Computed values

Task: estimate the r2SCAN meta-GGA result for perovskite NdRhO<sub>3</sub> (Pnma).
Answer: vibrational Helmholtz energy A<sub>vib</sub> at 50 K 62 meV/atom, vibrational Helmholtz energy A<sub>vib</sub> at 100 K 60 meV/atom, vibrational Helmholtz energy A<sub>vib</sub> at 200 K 50 meV/atom, vibrational Helmholtz energy A<sub>vib</sub> at 298 K 33 meV/atom, vibrational Helmholtz energy A<sub>vib</sub> at 600 K -57 meV/atom and vibrational Helmholtz energy A<sub>vib</sub> at 1000 K -233 meV/atom

Q: What does r2SCAN+rVV10 give for Cs<sub>6</sub>OCl<sub>4</sub> (R-3c)?
A: The vibrational Helmholtz energy A<sub>vib</sub> at 50 K is 15 meV/atom, the vibrational Helmholtz energy A<sub>vib</sub> at 100 K is 5 meV/atom, the vibrational Helmholtz energy A<sub>vib</sub> at 200 K is -29 meV/atom, the vibrational Helmholtz energy A<sub>vib</sub> at 298 K is -75 meV/atom, the vibrational Helmholtz energy A<sub>vib</sub> at 600 K is -261 meV/atom and the vibrational Helmholtz energy A<sub>vib</sub> at 1000 K is -568 meV/atom.

Task: estimate the r2SCAN+rVV10 result for BaYAgTe<sub>2</sub>Se (Cmcm).
Answer: vibrational Helmholtz energy A<sub>vib</sub> at 50 K 18 meV/atom, vibrational Helmholtz energy A<sub>vib</sub> at 100 K 11 meV/atom, vibrational Helmholtz energy A<sub>vib</sub> at 200 K -18 meV/atom, vibrational Helmholtz energy A<sub>vib</sub> at 298 K -59 meV/atom, vibrational Helmholtz energy A<sub>vib</sub> at 600 K -229 meV/atom and vibrational Helmholtz energy A<sub>vib</sub> at 1000 K -514 meV/atom

Task: estimate the r2SCAN meta-GGA result for BaMoO4 (I41/amd).
Answer: vibrational Helmholtz energy A<sub>vib</sub> at 50 K 62 meV/atom, vibrational Helmholtz energy A<sub>vib</sub> at 100 K 59 meV/atom, vibrational Helmholtz energy A<sub>vib</sub> at 200 K 44 meV/atom, vibrational Helmholtz energy A<sub>vib</sub> at 298 K 20 meV/atom, vibrational Helmholtz energy A<sub>vib</sub> at 600 K -88 meV/atom and vibrational Helmholtz energy A<sub>vib</sub> at 1000 K -286 meV/atom

Task: estimate the r2SCAN+U result for LuVO<sub>3</sub> perovskite.
Answer: vibrational Helmholtz energy A<sub>vib</sub> at 50 K 66 meV/atom, vibrational Helmholtz energy A<sub>vib</sub> at 100 K 64 meV/atom, vibrational Helmholtz energy A<sub>vib</sub> at 200 K 56 meV/atom, vibrational Helmholtz energy A<sub>vib</sub> at 298 K 40 meV/atom, vibrational Helmholtz energy A<sub>vib</sub> at 600 K -46 meV/atom and vibrational Helmholtz energy A<sub>vib</sub> at 1000 K -214 meV/atom

Q: What does r2SCAN+rVV10 give for K<sub>2</sub>PtAs<sub>2</sub> (Cmcm)?
A: The vibrational Helmholtz energy A<sub>vib</sub> at 50 K is 21 meV/atom, the vibrational Helmholtz energy A<sub>vib</sub> at 100 K is 14 meV/atom, the vibrational Helmholtz energy A<sub>vib</sub> at 200 K is -14 meV/atom, the vibrational Helmholtz energy A<sub>vib</sub> at 298 K is -53 meV/atom, the vibrational Helmholtz energy A<sub>vib</sub> at 600 K is -217 meV/atom and the vibrational Helmholtz energy A<sub>vib</sub> at 1000 K is -495 meV/atom.

Task: estimate the r2SCAN meta-GGA result for ordered ZnSn<sub>0.5</sub>Si<sub>0.5</sub>As<sub>2</sub> (I-4).
Answer: vibrational Helmholtz energy A<sub>vib</sub> at 50 K 34 meV/atom, vibrational Helmholtz energy A<sub>vib</sub> at 100 K 30 meV/atom, vibrational Helmholtz energy A<sub>vib</sub> at 200 K 11 meV/atom, vibrational Helmholtz energy A<sub>vib</sub> at 298 K -18 meV/atom, vibrational Helmholtz energy A<sub>vib</sub> at 600 K -149 meV/atom and vibrational Helmholtz energy A<sub>vib</sub> at 1000 K -383 meV/atom

Q: What does r2SCAN+rVV10 give for SrCu (P6<sub>3</sub>/mmc)?
A: The vibrational Helmholtz energy A<sub>vib</sub> at 50 K is 19 meV/atom, the vibrational Helmholtz energy A<sub>vib</sub> at 100 K is 13 meV/atom, the vibrational Helmholtz energy A<sub>vib</sub> at 200 K is -15 meV/atom, the vibrational Helmholtz energy A<sub>vib</sub> at 298 K is -54 meV/atom, the vibrational Helmholtz energy A<sub>vib</sub> at 600 K is -218 meV/atom and the vibrational Helmholtz energy A<sub>vib</sub> at 1000 K is -496 meV/atom.

Task: estimate the r2SCAN meta-GGA result for KAl<sub>3</sub>(SO<sub>4</sub>)<sub>2</sub>(OH)<sub>6</sub> (R-3m).
Answer: vibrational Helmholtz energy A<sub>vib</sub> at 50 K 146 meV/atom, vibrational Helmholtz energy A<sub>vib</sub> at 100 K 145 meV/atom, vibrational Helmholtz energy A<sub>vib</sub> at 200 K 140 meV/atom, vibrational Helmholtz energy A<sub>vib</sub> at 298 K 131 meV/atom, vibrational Helmholtz energy A<sub>vib</sub> at 600 K 74 meV/atom and vibrational Helmholtz energy A<sub>vib</sub> at 1000 K -48 meV/atom

Task: estimate the r2SCAN+U result for Y<sub>2</sub>NiTiO<sub>6</sub> (P2<sub>1</sub>/c).
Answer: vibrational Helmholtz energy A<sub>vib</sub> at 50 K 64 meV/atom, vibrational Helmholtz energy A<sub>vib</sub> at 100 K 63 meV/atom, vibrational Helmholtz energy A<sub>vib</sub> at 200 K 55 meV/atom, vibrational Helmholtz energy A<sub>vib</sub> at 298 K 39 meV/atom, vibrational Helmholtz energy A<sub>vib</sub> at 600 K -45 meV/atom and vibrational Helmholtz energy A<sub>vib</sub> at 1000 K -213 meV/atom

Q: What does r2SCAN+U give for Cs<sub>5</sub>CdNi<sub>4</sub>F<sub>15</sub> (P6<sub>3</sub>/mmc)?
A: The vibrational Helmholtz energy A<sub>vib</sub> at 50 K is 39 meV/atom, the vibrational Helmholtz energy A<sub>vib</sub> at 100 K is 35 meV/atom, the vibrational Helmholtz energy A<sub>vib</sub> at 200 K is 17 meV/atom, the vibrational Helmholtz energy A<sub>vib</sub> at 298 K is -10 meV/atom, the vibrational Helmholtz energy A<sub>vib</sub> at 600 K is -135 meV/atom and the vibrational Helmholtz energy A<sub>vib</sub> at 1000 K is -360 meV/atom.

Q: What does r2SCAN+U give for β-VO(SO4) (Pnma)?
A: The vibrational Helmholtz energy A<sub>vib</sub> at 50 K is 95 meV/atom, the vibrational Helmholtz energy A<sub>vib</sub> at 100 K is 94 meV/atom, the vibrational Helmholtz energy A<sub>vib</sub> at 200 K is 87 meV/atom, the vibrational Helmholtz energy A<sub>vib</sub> at 298 K is 74 meV/atom, the vibrational Helmholtz energy A<sub>vib</sub> at 600 K is 3 meV/atom and the vibrational Helmholtz energy A<sub>vib</sub> at 1000 K is -142 meV/atom.